According to DFT (r2SCAN), Ni$_6$B$_2$P (Immm) has a σ$_{abs}$/V for a small spherical nanoparticle in water at λ = 400–700 nm of 20 μm²/μm³ and a σ$_{abs}$/V for a small spherical nanoparticle in water at λ = 700–1350 nm of 5.4 μm²/μm³. According to DFT (r2SCAN), CaHfNi$_2$Al$_4$ (Amm2) has a σ$_{abs}$/V for a small spherical nanoparticle in water at λ = 400–700 nm of 16 μm²/μm³ and a σ$_{abs}$/V for a small spherical nanoparticle in water at λ = 700–1350 nm of 5.2 μm²/μm³.